Computed values

1. Pb3SeTe2 (P-1), V_Te^{×} defect (site 2 of 3), 24-atom cell: PBEsol calculated highest occupied to lowest unoccupied eigenvalue gap 0.000 eV
2. LiNbO2 (P63/mmc): r2SCAN0 calculated highest occupied to lowest unoccupied eigenvalue gap 3.303 eV
3. In6AsSb5 (P1), Pb_In defect (site 3 of 6), 1 in 18: HSE06 calculated highest occupied to lowest unoccupied eigenvalue gap 0.000 eV
4. Ag2GeSeTe2 (Cm): vdW-DF2 calculated highest occupied to lowest unoccupied eigenvalue gap 0.000 eV
5. Al3PAsSb (P3m1), V_As^{×} defect (site 2 of 2), 48-atom cell: BEEF-vdW calculated highest occupied to lowest unoccupied eigenvalue gap 0.000 eV
6. Sn3GeSi2 (I-4m2), V_Sn^{×} defect (next to 2 Ge and 2 Si), 30-atom cell: SCAN+rVV10 calculated highest occupied to lowest unoccupied eigenvalue gap 0.000 eV
7. PbSe2 (I4/mcm), Sn_Se defect, 25% Sn: PBEsol calculated highest occupied to lowest unoccupied eigenvalue gap 0.000 eV
8. In3Ga5TeSe7 (P3m1), Al substituting for Ga (site 3 of 5), 1 in 15: r2SCAN+D3(BJ) calculated highest occupied to lowest unoccupied eigenvalue gap 0.086 eV